First-principles data

formula  symmetry  case  method  remark  theoretical band gap [eV]
Bi$_{4}$Sc$_{2}$Ba$_{3}$(110) surface  C2/m  13.8 Å film  HSEsol  doubtful: the k-mesh, or the interpolation on it, may be too coarse  0.91
Ni$_{2}$ScGe$_{2}$(100) surface  I4/mmm  5.8 Å film  BEEF-vdW  -  0.00
Co$_{2}$ZrY$_{2}$  Immm  -  PBEsol+DMFT  -  0.00
IrScO$_{4}$(001) surface  P2$_{1}$/c  10.6 Å film  r2SCAN  -  0.00